With r2SCAN meta-GGA, we obtain for an O atom (bonded to 2 In and 1 Ga; 3.70 Å from the defect) at an O vacancy holding one H (charge +1; as H on metal; the missing O was bonded to 1 In and 2 Ga; nearest metals Ga at 1.6 Å, In at 2.1 Å, Ga at 2.1 Å, In at 3.5 Å and Ga at 3.7 Å) in non-crystalline In-Ga oxide of metal composition In:Ga = 1:1 (remark: not checked against measurements; a learned potential made the glass; without the cell's charged background, about 0.2 eV higher per unit of positive charge; with the core hole its sign may differ) an initial-state ΔBE(O 1s) vs. the O mean in the defect-free film of -0.20 eV and an initial-state ΔBE(O 1s) vs. the same atom without the defect of 0.09 eV.
Calculations on P_Se in ordered Mg0.125Zn0.875Se [#216] (ordered alloy, 16e, local environment 3Zn+1Mg, average bond 2.47 Å) with DD-RSH-CAM (remark: a lower state may be missing; this method missed its lab check on levels) yield a zero-phonon line energy E_ZPL for capture of an electron by the defect with charge 0 of 2.18 eV, a relaxation energy for electron capture in charge state 0 of 0.50 eV, an average vibrational quantum for electron capture by a centre of charge 0 of 33 meV, a lower bound on the electron–phonon coupling strength (Huang–Rhys S) for electron capture at defect charge 0 of 15.2, a classical barrier height Eb for radiationless electron capture at defect charge 0 of 1.43 eV and a peak emission energy Eem for electron capture at charge 0 (if radiative) of 1.69 eV.
With B2GP-PLYP-D3(BJ)//ωB97X-D3(BJ), we obtain for dissociative electron ionization of gas-phase WF6(thf) in which the charge goes to the released oxolane, with neutral WF6 and 2 outgoing electrons (thf: tetrahydrofuran) (remark: not checked against measurements) an Eth (thermochemical, 0 K) of 9.59 eV.
With optB88-vdW//rev-vdW-DF2, we obtain for the reaction CH3CH(CH2)CH3* → CH3C(CH2)CH3* + H* on Al-terminated θ-CuAl2(001) precovered with 2.7 (Cp) per nm² (A = 1.83 nm²) (remark: not checked against measurements; the layer rearranges into a higher form than its reference, and a lower one may exist) a ΔE_rxn (species adsorbed separately) of -0.08 eV.